Compound, Case, Functional, Remark, Result
gaseous Ta(NEtMe)3, name: tris(ethylmethylamido)tantalum, ωB97M-V//ωB97X-D3(BJ), -, ground-state spin multiplicity (2S + 1) 1
gaseous RuI3, -, ωB97M-V//PBE0-D3(BJ), -, ground-state multiplicity 4
gaseous Pt(OH), name: hydroxoplatinum, ωB97M-V//ωB97X-D3(BJ), -, ground-state spin multiplicity (2S + 1) 2
gaseous ZrCl2(NEt2)⁻, anion of: dichloro(diethylamido)zirconium, ωB97M-V//ωB97X-D3(BJ), -, ground-state spin multiplicity (2S + 1) 1
gaseous Al(iBu), name: isobutylaluminium, ωB97M-V//ωB97X-D3(BJ), -, ground-state spin multiplicity (2S + 1) 1
gaseous O2CH⁻, anion of: the neutral radical of the formato ligand, ωB97M-V//ωB97X-D3(BJ), -, ground-state spin multiplicity (2S + 1) 1
gaseous TiF(OH)⁻, anion of: fluoro(hydroxo)titanium, ωB97M-V//ωB97X-D3(BJ), -, ground-state spin multiplicity (2S + 1) 2
gaseous PdBr⁺, cation of: palladium monobromide, ωB97M-V//ωB97X-D3(BJ), -, ground-state spin multiplicity (2S + 1) 3
gaseous CoCp(CO)⁻, anion of: carbonyl(cyclopentadienyl)cobalt, ωB97M-V//ωB97X-D3(BJ), spin-contaminated, ground-state spin multiplicity (2S + 1) 2
gaseous [MoEt5]2, -, ωB97M-V//PBE0-D3(BJ), a ground state's spin is unsure, ground-state multiplicity 3
gaseous Zr(OEt)⁺, cation of: ethoxozirconium, ωB97M-V//ωB97X-D3(BJ), -, ground-state spin multiplicity (2S + 1) 3
gaseous Mo(NH2)3, name: triamidomolybdenum, ωB97M-V//ωB97X-D3(BJ), -, ground-state spin multiplicity (2S + 1) 4